Calculated properties

According to DFT-PBEsol, NaAuF2 (P6_3/mmc) has a lowest q = 0 optical phonon frequency ν_opt (minus sign if imaginary) of -88.65 cm^-1, a n(589 nm) of 2.834, a n(193 nm) of 1.458, an extinction coefficient κ (λ = 193 nm) of 0.719 and a lowest photon energy hν with α ≥ 10 μm⁻¹ of 2.002 eV.
According to r²SCAN-L, NbIrCoAl (F-43m) has a formation enthalpy of -0.6 eV atom⁻¹.
According to rVV10, ZrTiTe4 (P2/m) (under +5.4% shear between [010] and [100]) has a DOS near EF (about ±0.2 eV) of 0.387 states/eV per atom, a strain energy of 4.247 meV per atom and a shear stress τ of 0.833 GPa.
According to DFT (r2SCAN), Cd5HgTe6 (P31m) has a mean atomic volume of 35 Å3/atom.